vanadium tantalum oxide (VTaO4) in Pmma, No. 51 by r²SCAN => net magnetization 0.33 μB per atom
FeCo2 in P-3m1 by LDA => net magnetization 1.83 μB per atom
iron (Fe) in Im-3m, No. 229, (0 0 1) facet, thickness t = 13.8 Å by LDA => net magnetization 2.02 μB per atom
CuZnO2, (110) film, about 8 Å thick ({110} on the underlying tetragonal axes), with Mg for the outermost Cu by HSE03 => net magnetization 0.12 μB per atom
FeCoPt intermetallic in Imm2, No. 44, (1 0 0) facet, thickness t = 3.9 Å by PBEsol => net magnetization 1.77 μB per atom
Ta6Fe7 in R-3m by PBEsol => net magnetization 0.61 μB per atom
molybdenum nickel silicide (MoNiSi) in F-43m, No. 216 by PBE+rVV10L => net magnetization 0.53 μB per atom
FeMn in Pm-3m, (110) surface, 5.9 Å film by r²SCAN => net magnetization 3.28 μB per atom
PdNi2 intermetallic in P-3m1, No. 164 by r²SCAN => net magnetization 0.62 μB per atom
tolbachite (CuCl2) in C2/m by r²SCAN+D3(BJ) => net magnetization 0.33 μB per atom
awaruite (Ni3Fe), (1 1 1) facet, thickness t = 8.1 Å by PBEsol => net magnetization 1.21 μB per atom
manganese titanium niobium phosphide (Mn3Ti2NbP6) in P-31m, No. 162 by PBE => net magnetization 0.61 μB per atom